DFT results

r2SCAN+rVV10 run on MnGe3Te4 (space group P3m1, trigonal) finished: magnetic moment per atom = 0.00 Bohr magnetons per atom